Simulation summary

At the r2SCAN meta-GGA level, Ga substituting for Si at an a-type threading edge dislocation (TED) in silicon carbide (SiC) (P63mc, hexagonal) (4H form, slip vector 1/3⟨11-20⟩ on (1-100), line sense along [0001], best core structure found by energy, defect repeat distance along the line 10.1 Å) shows a Ga nearest-neighbour distance at the dislocation core (q = -1) of 2.00 angstrom, a net atomic charge of Ga at the dislocation core from Löwdin population analysis, charge state -1 of 0.44 e, a distance of the lowest-energy site from the dislocation core centre, charge state -1 of 0.9 angstrom and a percentage excess in Voronoi volume, in the pristine core, at its preferred site in charge state -1 of 36.3 %.
According to DFT (PBEsol), Ga_Au at the 60° 1/2⟨110⟩ dislocation in gold (Au) (Fm-3m, cubic) (b = 1/2⟨110⟩, ξ ∥ ⟨110⟩, (111) glide plane, defect repeated periodically every 8.7 Å along the line) has a bulk value of the shortest Ga bond length of 2.86 angstrom and a Löwdin charge of Ga in the bulk of -1.08 e.